| formula | case | theory | remark | ΔE_seg from a substitutional site in bulk IrAl (negative = attractive) [eV] |
|---|---|---|---|---|
| Ti_Ir at the IrAl(110)/α-quartz SiO2(0001) coincidence interface with O-terminated SiO2 | most open Ir site, solute density 1/1.27 nm⁻², coincidence cell 10:6, twist 0°, ε(SiO2) = 1.4%, -0.6% | r2SCAN meta-GGA | not checked against measurements; an idealized interface, with no sites tried inside the SiO2; the partner has distorted; the host has moments that may be an artifact | -4.44 |